Simulation summary

## tetragonal Al<sub>2</sub>ZnLaGe (space group #107)
PBEsol results
formation energy: -0.5 eV per atom

## monoclinic LaBr<sub>2</sub>I (space group #11)
DSH results
theoretical band gap: 4.6 eV